Calculated properties

AlAg₇(1 0 0) surface (I4/mmm), t_film = 8.1 Å | HSEsol | density of states within about 0.2 eV of the Fermi energy: 0.306 states/eV per atom